| Compound | Symmetry | Functional | Basal-plane hole effective mass [m_e] |
|---|---|---|---|
| sodium manganese oxide (Na₂Mn₂O₃) | P4₃2₁2 | r2SCAN+U | 2.2 |